Computed values

Ti3C2As (space group P6_3/mmc) by r²SCAN → lattice constant a 3.159 Å, lattice constant c 16.92 Å
silver tetracyanoborate (space group P-43m) by HSE06 → onset of strong absorption (10 per μm) 6.120 eV, reflectance at 589 nm 4.649 %, refractive index at 589 nm 1.550, extinction coefficient at 589 nm 0.000, refractive index at 193 nm 1.887, extinction coefficient at 193 nm 0.464
YNi6Ge6 (space group P-31m), neutral Ni vacancy, 39-atom cell by r²SCAN → mean outward shift of the defect site's first shell of neighbours -0.042 Å, largest shift of a host atom 0.108 Å
Sc3Sb2Te (space group P63/mmc), neutral Te interstitial, 48-atom cell by MS-B86bl → density of states within about 0.4 eV of the Fermi level 0.395 states/eV per atom
ZrGa2-type Al2Ti by WC → density of states within about 0.4 eV of the Fermi level 0.486 states/eV per atom
AgMnTiS4 (space group Imma) by HSEsol → largest spin moment on one atom 3.815 μB
GaInAs2 (space group Pmm2), sulfur replacing arsenic (next to 3 Ga and 1 In), 1 in 12 by PBEsol (remark: doubtful) → substitution energy 0.03 eV
iridium(IV) fluoride (space group Fdd2), (100) surface plane, 7.0 Å film by HISS → ionization energy 7.74 eV
Hf4SbAsP2 (space group P-6m2), (11-20) surface plane, 7.4 Å film by PBEsol → density of states within about 0.2 eV of the Fermi level 0.579 states/eV per atom
RbCsBr2F2 (space group I4mm), potassium replacing rubidium, 1 in 5 by HSE06 → computed widest gap near the Fermi level 3.772 eV, computed gap between filled and empty levels 3.772 eV
Y2SnTe4 (space group C2/m), (001) surface, 13.5 Å film by HSE12s+SOC → computed smallest direct gap 1.274 eV
ZrSnS2Te2, Sb substituting for S (next to 2 Sn and 1 Zr) in a sheet, 1 in 12 by r²SCAN (remark: doubtful) → work function 5.66 eV
Rh2FeGe (space group I4/mmm) by LDA → density of states within about 0.2 eV of the Fermi level 0.959 states/eV per atom, mean Fermi velocity 2.626 10⁵ m/s, spin polarisation near the Fermi level -59.44 %, largest spin moment on one atom 2.802 μB
V2Ti2ZrN5 (space group I4/mmm), (110) surface plane, 8.5 Å film by r²SCAN → surface energy 1.21 J/m2
Mo3W2S6Se4 (space group Cm), neutral vacant molybdenum site (site 1 of 3), 30-atom cell, from the pure elements by r2SCAN+D3(BJ) → formation energy 6.59 eV
NiCO5 (space group P1), 2D form, 1 layer by HSE06 (remark: doubtful: the run may have ended in a false, metastable or unconverged electronic or spin state) → mean electron effective mass 3.10 m_e